Simulation summary

Crystal	Symmetry	System	Method	Remark	Result
Sr₃Cu₂In₄	#12	(110)-oriented surface, 17.2 Å thick film	DFT (r2SCAN)	doubtful: the cells may differ in a second way, such as a distortion that only some of them made, so their differences needn't come from the stated change	specific surface energy 0.68 J/m2
YCuAl₂	#12	La_{Y} center (20-fold site), sublattice concentration 1/9	DFT (r2SCAN)	-	substitution energy -0.01 eV
A15 niobium-germanium	#223	Sn_{Nb} center, sublattice concentration 1/24	hybrid DFT (HSE06)	doubtful: it includes the strain energy of another functional's geometry	substitution energy 0.06 eV
LaIrO₄	#14	Rh_{Ir} center, sublattice concentration 1/4	DFT (r2SCAN)	doubtful: the cells may be in different spin or electronic states, so their differences needn't come from the stated change	DOS near EF (about ±0.4 eV) 0.382 states/eV per atom